Simulation summary

FeMo3S4 in P-1
functional: HSE06 with spin-orbit coupling where it matters, at 300 K
remark: without spin-orbit coupling
HSE06 hole DOS mass: 2.50 m₀

Ga2Al3SI9 in P1
functional: r2SCAN with the gap of HSE06, with independent particles
extinction coefficient k of the film at 193 nm: 1.16
index of refraction of the film at 193 nm: 2.17